Simulation summary

PET-OMat-S (machine-learned potential) predicts that a (110)-oriented HfMnIr2 surface [Fm-3m, #225] (8.9 Å film) has a specific surface energy of 1.80 J/m2.

HLE17 gives a (100)-oriented BeZn2SSe2 surface [Imm2, #44] (3.8 Å film) a valence band maximum below the vacuum level of 7.34 eV.

hybrid DFT (HSE06) gives a (010)-oriented In3Ga2As3Sb2 surface [Imm2, #44] (6.5 Å film) a calculated minimum vertical band gap of 0.544 eV.

DFT-PBEsol predicts that a neutral manganese-on-iron antisite (Mn_Fe) in Mn3FeCo4 [P4/mmm, #123] (32-atom cell) has a D(E) averaged from about 0.4 eV below to about 0.4 eV above E_F of 0.827 states/eV per atom, a near-E_F spin polarization of 60.51 %, a total spin moment m_s of the cell of 66.19 μ_B and a largest single-site spin moment (m_max) of 2.823 μ_B.

DFT (r2SCAN) predicts that a (100)-oriented Ni2AuZn surface [I-4m2, #119] (3.7 Å film) has a D(E) averaged from about 0.2 eV below to about 0.2 eV above E_F of 0.953 states/eV per atom.

r2SCAN+rVV10 gives GeSc2Te4 [R3m, #160] a cell length a of 4.089 angstrom and a c-axis length of 42.66 angstrom.

PET-OMat-S (machine-learned potential) predicts that a neutral selenium-on-sulfur antisite (Se_S) (site 2 of 5) in TaW3S5Se3 [P1, #1] (24-atom cell, from the pure elements) (remark: doubtful: it includes the strain energy of another functional's geometry) has an E_f of 0.56 eV.

r2SCAN+D3(BJ) gives a nanosheet of Nb3SBr7 [P3m1, #156] (2 layers) (remark: doubtful) a valence band maximum below the vacuum level of 6.16 eV.

HSEsol predicts that the (100) surface of Cs2AgAuCl2Br4 [I4/mmm] (3.8 Å film) has a valence band maximum below the vacuum level of 6.91 eV.

DFT-PBEsol gives CoCrP2 [P2_1/m, #11] a smallest interatomic separation of 2.228 angstrom.

HSE12s predicts that TiW5Al2 [P-4m2, #115] has a D(E) averaged from about 0.4 eV below to about 0.4 eV above E_F of 0.394 states/eV per atom.

hybrid DFT (HSE06) gives V5Pt4Ni [P4/mmm] a D(E) averaged from about 0.2 eV below to about 0.2 eV above E_F of 0.553 states/eV per atom.

DFT (r2SCAN) predicts that zinc replacing aluminum (Zn_Al) (next to 4 As) in InAl3As3Sb [Pm, #6] (1 in 12) has a cell length a of 5.910 angstrom, a b-axis lattice constant of 4.162 angstrom, a c-axis length of 8.334 angstrom, an average bond length at the dopant site (4 nearest neighbors) of 2.487 angstrom and a change in cell volume per atom of -0.200 %.

optB88-vdW predicts that In2AlGa3P4As2 [C2, #5] has a m_e* of 0.07 m₀.

hybrid DFT (HSE06) predicts that a (110)-oriented Hf5Ru4In surface [P4/mmm, #123] (4.5 Å film) has a work function of 4.21 eV.

DFT (r2SCAN) predicts that antimony replacing selenium (Sb_Se) in MgIn2Se4 [P-42m, #111] (1 in 16) has a cell length a of 5.844 angstrom, a c-axis length of 6.001 angstrom, an average bond length at the dopant site (3 nearest neighbors) of 2.800 angstrom and a change in cell volume per atom of 1.932 %.

DFT (r2SCAN) predicts that a (11-20)-oriented Ti2NbMoC4 surface [R-3m, #166] (7.7 Å film) has a nearest-neighbor distance averaged over all atoms of 2.091 angstrom, a vertical distance between the film's topmost and bottommost nuclei of 6.173 angstrom and a smallest interatomic separation of 1.998 angstrom.

DFT-PBEsol predicts that neutral platinum replacing Cm (Pt_Cm) in CmPt2 [Fd-3m, #227] (24-atom cell, Cm-rich) has an E_f of 3.56 eV.

rev-vdW-DF2 gives V5W4 [I4/mmm, #139] a D(E) averaged from about 0.4 eV below to about 0.4 eV above E_F of 1.045 states/eV per atom.

DFT-PBEsol predicts that the (001) surface of Au4Cu4Ge [I4/mmm] (3.8 Å film) (remark: doubtful) has a D(E) averaged from about 0.2 eV below to about 0.2 eV above E_F of 0.417 states/eV per atom.

N12 gives Sn4S5SeTe2 [Pm, #6] a D(E) averaged from about 0.4 eV below to about 0.4 eV above E_F of 0.234 states/eV per atom.

AM05 gives selenium replacing tellurium (Se_Te) in Pd2BiTe3 [P-3m1, #164] (1 in 18) (remark: doubtful: it includes the strain energy of another functional's geometry) a ΔE_sub of 0.10 eV.

SOGGA gives Pt3RhAl4 [Im-3m, #229] a D(E) averaged from about 0.4 eV below to about 0.4 eV above E_F of 0.454 states/eV per atom and a largest normal-mode wavenumber at the simulation cell's Brillouin-zone center of 308.1 cm⁻¹.

r2SCAN+rVV10 gives a nanosheet of Ca2PbBr6 a calculated largest energy gap near the Fermi level of 4.034 eV and a calculated E_gap (HOMO-LUMO) of 4.034 eV.